Calculated properties

Compound & Symmetry & System & Theory & Cleavage energy [J/m2] \\
\hline
hexagonal ordered GaTe$_{0.5}$Se$_{0.5}$ & P6$_{3}$mc & sheet, 1L & r²SCAN+D3(BJ) & 0.26 \\
monoclinic ordered W$_{0.5}$Mo$_{0.5}$O$_{3}$ & Pm & sheet, layer count 2 & rev-vdW-DF2 & 0.32 \\
rhombohedral bismuth selenide & R$\bar{3}$m & sheet, 1L & DFT (LDA) & 0.33 \\
rhombohedral ordered In$_{0.5}$Ga$_{0.5}$Se$_{0.5}$Te$_{0.5}$ & R3m & sheet, layer count 3 & PBE+D3(BJ) & 0.34 \\
orthorhombic TiSnF$_{8}$ & Cmmm & sheet, layer count 2 & PET-OMAD-S+D3(BJ) (machine-learned potential) & 0.34 \\
rhombohedral ScSbSe$_{2}$Te & R3m & sheet, 1L & PET-OMAD-S+D3(BJ) (machine-learned potential) & 0.86 \\
trigonal MoSSe & P$\bar{3}$m1 & sheet, layer count 3 & PBE+D3(BJ) & 0.57 \\
Bi2Sb2STe5 & Pm & sheet, 3 layers & MACE-MPA-0+D3(BJ) (machine-learned potential) & 0.42 \\
hexagonal boron nitride & P$\bar{6}$m2 & sheet, layer count 3 & r²SCAN+rVV10 & 0.40 \\
hexagonal tin dioxide & P6$_{3}$mc & sheet, 1L & PET-MAD-S 1.6+D3(BJ) (machine-learned potential) & 0.30 \\
Sc2Te3 & R-3m & sheet, 2 layers & MACE-MPA-0+D3(BJ) (machine-learned potential) & 0.40 \\
rhombohedral antimony selenide & - & sheet, layer count 2 & PBE+D4 & 0.40 \\